Calculated properties

## substitutional N at the O site in low-density amorphous InGaZnO4 (ρ = 5.53 g/cm³), charge +1, as N bonded to an O, with O bonded to Ga at 1.90 Å, In at 2.32 Å, and N bonded to Ga at 1.92 Å, Zn at 1.94 Å, In at 2.29 Å
DFT (r2SCAN) results
remark: a learned potential made the glass
O-N bond length: 1.513 Å
highest harmonic wavenumber of the defect's atoms, with the host held: 812 cm-1
Bader charge of that O: -0.88 e
Bader charge of that N: -0.91 e